First-principles data

HSE predicts that Fr3SbTe3 [Pnma] has a computed minimum direct band gap of 2.23 eV.